First-principles data

Formula & Symmetry & System & Functional & Remark & Energy of substitution [eV] \\
\hline
Sc3AlN4 & Pmmm & O substituting for N (site 2 of 3), under +0.75% of biaxial strain in the (100) plane ({110} on the underlying cubic axes), 1 in 16 & GGA-PBEsol & - & -3.09 \\
Al6AsP2Sb3 & Cm & Sn substituting for As, 1 in 4 & SevenNet-l3i5 (machine-learned potential) & - & 1.16 \\
Sn2S3Te & Ima2 & Sb substituting for Sn (next to 4 S and 2 Te), 1 in 8 & vdW-DF-cx & doubtful: it includes the strain energy of another functional's geometry & 0.62 \\
In6Ga2PAs7 & Pm & zinc atom occupying a gallium lattice site (Zn_{Ga}) (next to 3 As and 1 P), substituted fraction x = 1/4 & r²SCAN & - & 0.77 \\
CaPd2Ge2 & I4/mmm & bismuth atom occupying a germanium lattice site (Bi_{Ge}), at a (001) biaxial strain of -1.5% (ordered structure's axes), site fraction 1/10 & PET-OMat-S (machine-learned potential) & - & 0.86 \\
Ti6BSn2 & P-62m & Ga substituting for Sn, 1 in 6 & LDA & doubtful: it includes the strain energy of another functional's geometry & 0.09 \\
NaMo3S3 & P63/m & Ag substituting for Na, 1 in 4 & LDA & doubtful: it includes the strain energy of another functional's geometry & 2.68 \\
LaAu & Cmcm & copper atom occupying a gold lattice site (Cu_{Au}), 1-in-12 doping, with -0.5% equibiaxial strain parallel to (001) & r²SCAN & - & 1.54 \\